First-principles data

When orthorhombic magnesium telluride (Pmmn) is calculated with r2SCAN+rVV10 (remark: without LO-TO splitting), the highest phonon wavenumber at q = 0 (without LO–TO splitting) is 294 1/cm. When p-type carriers in cubic Mg₃BiN (Pm3̄m) is calculated with HSE06 + SOC, the Seebeck coefficient at 900 K and a carrier concentration of 1e+18 cm⁻³ is 435 μV K⁻¹, the Seebeck coefficient at 900 K and a carrier concentration of 1e+19 cm⁻³ is 342 μV K⁻¹, the Seebeck coefficient at 900 K and a carrier concentration of 1e+20 cm⁻³ is 166 μV K⁻¹ and the Seebeck coefficient at 900 K and a carrier concentration of 1e+21 cm⁻³ is 80 μV K⁻¹. When tetragonal Fe₃Co₄ (I4/mmm) is calculated with GGA-PBEsol, the current-weighted carrier mean free path ℓ (300 K) is 63 nm and the current spin polarization (majority spin positive) is 96 %. When chalcopyrite magnesium germanium diphosphide is calculated with r2SCAN + SOC, the a-axis electrical conductivity per relaxation time σ/τ of the undoped material at 900 K is 0.00017 ×10¹⁸ per Ω m s and the undoped conductivity σ along lattice vector c divided by scattering time τ at 900 K is 0.00022 ×10¹⁸ per Ω m s. We ran r2SCAN+U on Mg2CoTa2O8 (C2/c) and found that its rms displacement of Mg along the a axis at 298 K is 0.086 angstrom, its u_rms(Mg) along b at 298 K is 0.071 angstrom, its 298 K rms displacement ⟨u_c²⟩^(1/2) of magnesium atoms is 0.070 angstrom, its rms displacement of Co along the a axis at 298 K is 0.080 angstrom, its u_rms(Co) along b at 298 K is 0.072 angstrom and its 298 K rms displacement ⟨u_c²⟩^(1/2) of cobalt atoms is 0.069 angstrom. When monoclinic Sr₅Si₂N₆ (C2/c) is calculated with r²SCAN, the static εr is 20.2. We ran r²SCAN on tetragonal B₂AsP (I4̄2d) (temp. 600 K) and found that its wavenumber below which modes carry 50% of the heat in a polycrystal with 100 nm grains is 166 1/cm and its wavenumber below which modes carry 90% of the heat in a polycrystal with 100 nm grains is 289 1/cm. We ran r2SCAN + SOC on free carriers (electrons) in monoclinic Ca₂InSbO₆ (P2₁/c) and found that its Seebeck coefficient at 600 K and a carrier concentration of 1e+18 cm⁻³ is -472 μV K⁻¹, its Seebeck coefficient at 600 K and a carrier concentration of 1e+19 cm⁻³ is -277 μV K⁻¹ and its Seebeck coefficient at 600 K and a carrier concentration of 1e+20 cm⁻³ is -109 μV K⁻¹. We ran r2SCAN+rVV10 on rhombohedral ditin trioxide (R3̄) (temp. 300 K) and found that its median free path ℓ of the phonons that carry heat is 190 nm, its median heat-carrier speed is 2.9 km/s and its median relaxation time τ of the heat carriers is 62 ps. We ran r²SCAN on baddeleyite titanium(IV) oxide (temp. 300 K) and found that its median free path ℓ of the phonons that carry heat is 12 nm, its median heat-carrier speed is 4.0 km/s and its median relaxation time τ of the heat carriers is 2.7 ps. When electrons in Ag6SeSF2 (P1) is calculated with HSE06 + SOC, the Seebeck coefficient at 900 K and a carrier concentration of 1e+18 cm⁻³ is -543 μV K⁻¹, the Seebeck coefficient at 900 K and a carrier concentration of 1e+19 cm⁻³ is -348 μV K⁻¹ and the Seebeck coefficient at 900 K and a carrier concentration of 1e+20 cm⁻³ is -175 μV K⁻¹. When A15 Mo3Sn (Pm-3n) is calculated with r²SCAN, the temperature coefficient of resistance (TCR) at 300 K is 0.37 % per K, the electrical resistivity at 77 K is 2.3 μΩ-cm, the current-weighted carrier mean free path ℓ (300 K) is 5.7 nm, the Drude relaxation time at 300 K is 9.5 fs, the electron thermal conductivity ke at 300 K (WF law) is 41 W m⁻¹ K⁻¹ and the ωp is 5.4 eV. When free carriers (electrons) in cubic K₄CaU₃O₁₂ (Im3̄m) is calculated with r2SCAN + SOC (remark: The undoped crystal's own electrons and holes change the coefficient by 10 μV/K or more up to 10¹⁸ per cm³ at 900 K, and the second set's often at heavier doping and lower temperature too. Those values hang on the gap, and on giving electrons and holes the same relaxation time. r2SCAN usually makes a gap too narrow; The electrons are so heavy that they may hop rather than move in bands, which the calculation assumes), the maximum power factor divided by relaxation time at 300 K is 3.1 ×10¹⁰ W/(m K² s), the maximum power factor divided by relaxation time at 600 K is 4.1 ×10¹⁰ W/(m K² s) and the maximum power factor divided by relaxation time at 900 K is 5.3 ×10¹⁰ W/(m K² s). When orthorhombic Ba₃Al₂P₄ (Pnma) is calculated with r2SCAN+rVV10 (remark: without LO-TO splitting), the highest phonon wavenumber at q = 0 (without LO–TO splitting) is 438 1/cm. We ran r2SCAN+rVV10 and r2SCAN on trigonal Bi₄MgTe₇ (P3̄m1) and found that its Fröhlich coupling constant α for electrons is 0.445, its electron polaron binding energy is 7.1 meV, its effective mass of the electron polaron is 0.20 mₑ, its Fröhlich electron-phonon coupling parameter for holes is 0.504, its hole polaron binding energy is 8.0 meV and its hole polaron effective mass is 0.27 mₑ. We ran r²SCAN on fct iron platinum and found that its Raman scattering efficiency of the most intense mode is 0 ×10⁻⁹ per cm per sr and its Raman scattering efficiency dS/dΩ summed over all modes is 0 ×10⁻⁹ per cm per sr. When BaGa2As2 (P21/c) is calculated with r2SCAN+rVV10, the minimum Ga–As interatomic distance is 2.50 angstrom, the minimum Ga–Ga interatomic distance is 2.50 angstrom and the minimum Ba–As interatomic distance is 3.26 angstrom. We ran r2SCAN+rVV10 on tetragonal ordered Na₀.₅Li₀.₅AlTe₂ (I4̄) and found that its maximum phonon frequency is 358 1/cm, its highest zone-center longitudinal optical phonon frequency is 349 1/cm, its phonon band centre is 168 1/cm, its Debye temperature ΘD based on the mean phonon frequency ⟨ω⟩ is 323 K, its largest phonon DOS gap is 35 1/cm and its zero-point energy correction is 31.3 meV/atom. We ran r2SCAN+rVV10 on trigonal silver(I) dicyanamide (P3₁21) (remark: without LO-TO splitting) and found that its highest phonon wavenumber at q = 0 (without LO–TO splitting) is 2387 1/cm. We ran r2SCAN+rVV10 and r2SCAN on orthorhombic SrAu₂SiSe₄ (I222) and found that its 11 component of the elastic stiffness tensor in Voigt notation is 83.4 GPa, its 12 component of the elastic stiffness tensor in Voigt notation is 18.6 GPa, its 13 component of the elastic stiffness tensor in Voigt notation is 33.2 GPa, its 22 component of the elastic stiffness tensor in Voigt notation is 50.8 GPa, its 23 component of the elastic stiffness tensor in Voigt notation is 24.8 GPa and its 33 component of the elastic stiffness tensor in Voigt notation is 33.8 GPa. We ran r²SCAN on orthorhombic SrCaZnAs₂ (Cmc2₁) (remark: signs depend on the cell's orientation) and found that its second-order nonlinear coefficient d33 is 15.5 pm/V, its second-order nonlinear coefficient d32 is 6.05 pm/V and its second-order nonlinear coefficient d31 is 0.07 pm/V. When K2NbBr4Cl2 (C2/m) is calculated with r2SCAN+rVV10 (remark: has imaginary modes), the phonon ω_min (imaginary modes negative) is -21 1/cm, the maximum phonon frequency is 375 1/cm and the highest zone-center longitudinal optical phonon frequency is 375 1/cm. We ran r²SCAN on monoclinic AgSnO(AsO₄) (C2/c) and found that its lattice vibrational free energy at 50 K is 66 meV/atom, its lattice vibrational free energy at 100 K is 64 meV/atom, its lattice vibrational free energy at 200 K is 52 meV/atom, its lattice vibrational free energy at 298 K is 32 meV/atom, its lattice vibrational free energy at 600 K is -65 meV/atom and its lattice vibrational free energy at 1000 K is -247 meV/atom. We ran HSE06 on the XPS O 1s signal of rhombohedral KPO₂NH (R3̄) and found that its binding energy with respect to the top of the valence band is 527.42 eV.